Computed values

Cu(100), with half a layer of Cl in fourfold hollows (c(2×2)) versus amorphous SiO2 with 4.1 OH per nm², initial uptake of Mo(CO)6 with no inhibitor, precursor partial pressure 10 Pa / transition-state theory on r2SCAN+rVV10 (no better than guessing on published processes) (remark: this method missed its lab check on sticking probabilities; first steps on ideal surfaces, not a film's selectivity; one patch of a glass that a learned potential made; the slab has a lower form; this approach missed its lab check on selectivity; uptake on Cl-covered Cu may be too high) / log10[R(Cl-covered Cu)/R(SiO$_2$)] at T = 150 °C: -6.9 / log10[R(Cl-covered Cu)/R(SiO$_2$)] at T = 250 °C: -5.4 / log10[R(Cl-covered Cu)/R(SiO$_2$)] at T = 350 °C: -4.4